Simulation summary

(2×2)-O/Ru(0001) (0.25 ML, hcp hollow), surface Ru atom (bonded to O and 9 Ru, and to Cl of the adsorbate; 1.1 Å below the adsorbate-free surface's top heavy atom; one of 2 alike) beside intact adsorbed BCl3, coverage 0.99 × 10¹⁴ cm⁻²
functional: RPBE ΔSCF on r2SCAN+rVV10 geometries
remark: its lab check passed, but had no case like this; at best metastable, as a reacted form is lower
Fermi-referenced Ru 3d5/2 XPS binding energy calibrated to a single measured peak: 280.10 eV
Ru 3d5/2 binding energy shift relative to the substrate peak: 0.11 eV